Calculated properties

Si5S6 [C2/m], -0.8% uniaxial strain along [100]
functional: PET-OMAD-S (machine-learned potential)
energy relative to the unstrained cell: 0.268 meV/atom
uniaxial stress, positive in tension: -0.631 GPa

Mg-Y-Sn compound Mg3Y4Sn [#166], uniaxially strained by -2.4% along [11-20]
functional: PET-OMAD-S (machine-learned potential)
energy relative to the unstrained cell: 2.150 meV/atom
uniaxial stress, positive in tension: -1.067 GPa

B1 calcium oxide, uniaxially strained by +2.4% along [110]
functional: r2SCAN meta-GGA
energy relative to the unstrained cell: 4.696 meV/atom
uniaxial stress, positive in tension: 4.503 GPa

Sr-Au-Zn compound Sr4AuZn3 [#25], biaxially strained by -3% in the (001) plane
functional: PET-MAD-S 1.6 (machine-learned potential)
energy relative to the unstrained cell: 3.302 meV/atom
mean in-plane stress, positive in tension: -0.757 GPa

cadmium mercury selenide CdHg4Se5 [#82], biaxially strained by -4.5% in the (001) plane
functional: r2SCAN meta-GGA
energy relative to the unstrained cell: 15.43 meV/atom
mean in-plane stress, positive in tension: -1.895 GPa

R-phase NiTi [#147], uniaxially strained by -0.5% along [0001]
functional: EAM (force field)
remark: doubtful
energy relative to the unstrained cell: 0.252 meV/atom
uniaxial stress, positive in tension: -1.149 GPa

tetragonal zircon BiVO4 [I41/amd], +0.75% uniaxial strain along [001]
functional: r2SCAN meta-GGA
energy relative to the unstrained cell: 0.495 meV/atom
uniaxial stress, positive in tension: 1.600 GPa

W-V-Mn compound W3VMn8 [#156], biaxially strained by +2.4% in the (0001) plane
functional: PET-MAD-S 1.6 (machine-learned potential)
energy relative to the unstrained cell: 14.42 meV/atom
mean in-plane stress, positive in tension: 7.796 GPa

Te2PtS6 [#12], uniaxially strained by -0.75% along [010]
functional: r2SCAN+D3(BJ)
energy relative to the unstrained cell: 0.468 meV/atom
uniaxial stress, positive in tension: -0.820 GPa

Pb3Sn2SSe4 [#160], biaxially strained by -4.5% in the (0001) plane
functional: r2SCAN meta-GGA
energy relative to the unstrained cell: 29.15 meV/atom
mean in-plane stress, positive in tension: -3.697 GPa

Ba-Pt-Ni compound Ba2PtNi3 [#166], uniaxially strained by -2% along [0001]
functional: PET-OMat-S (machine-learned potential)
energy relative to the unstrained cell: 2.210 meV/atom
uniaxial stress, positive in tension: -1.870 GPa

La-Co compound LaCo [#194], biaxially strained by -0.5% in the (0001) plane
functional: MACE-MPA-0 (machine-learned potential)
energy relative to the unstrained cell: 0.401 meV/atom
mean in-plane stress, positive in tension: -0.568 GPa

MnFe5GeGa [Amm2], +1% uniaxial strain along [010]
functional: HSE06 hybrid DFT
remark: doubtful
energy relative to the unstrained cell: 0.926 meV/atom
uniaxial stress, positive in tension: 1.935 GPa

Cd4ZnSe5 [I-4], -3.6% biaxial strain in the (001) plane, other dimensions held
functional: SevenNet-l3i5+D3(BJ) (machine-learned potential)
energy relative to the unstrained cell: 25.53 meV/atom
mean in-plane stress, positive in tension: -4.464 GPa

Bi2Te3 (bismuth telluride) [#164], biaxially strained by +1% in the (0001) plane
functional: GFN1-xTB (tight binding)
energy relative to the unstrained cell: 0.856 meV/atom
mean in-plane stress, positive in tension: 0.445 GPa

TlI-type tin monosulfide, biaxially strained by +2% in the (010) plane
functional: MACE-MPA-0 (machine-learned potential)
energy relative to the unstrained cell: 5.747 meV/atom
mean in-plane stress, positive in tension: 1.778 GPa